Simulation summary

formula & symmetry & system & functional & result \\
\hline
monoclinic FeCo$_{4}$Si & #12 & - & r²SCAN & electronic density of states near the Fermi level (within about 0.2 eV) 0.692 states/eV per atom; spin polarization ratio near the Fermi energy -50.49 %; highest spin moment of any atom 2.882 μ_B \\
FeIr6Cu & P4/mmm & -3.6% uniaxial strain along [110] & rVV10 & electronic density of states near the Fermi level (within about 0.2 eV) 1.401 states/eV per atom; spin polarization ratio near the Fermi energy 16.33 %; highest spin moment of any atom 2.345 μ_B; ΔE vs. the undeformed cell 23.09 meV atom⁻¹; σ$_{uniaxial}$ (tensile > 0) -15.03 GPa \\